SiO2(101) (α-cristobalite, 4.9 single silanols/nm²), band of the bend of OH bonded to Si (the higher in wavenumber of 2 such; one mode per cell) at the reacting site before the step O-SiH2I* + H2O → O-SiH2(OH)* + HI (earlier: SiH2I2 binds at O-H and loses I as HI), cell area 1.6 nm²; r2SCAN+rVV10 (remark: not checked against measurements); infrared band strength per cell for out-of-plane polarisation 93 km/mol
H-terminated Si(100)-(2×1) (one H per dimer atom), band of the twist of CH2 bonded to C and Si (mixed with the rock of CH3 bonded to C; the lower in wavenumber of 2 such; one mode per cell) at the reacting site after the step Si-H* + Si(nPr)Cl3 → Si-Si(nPr)Cl2* + HCl, cell area 1.2 nm²; DFT-PBEsol (remark: not checked against measurements; the product may have lower forms; rough, from few k-points); total in-plane IR intensity per cell (both components added) 3.8 km/mol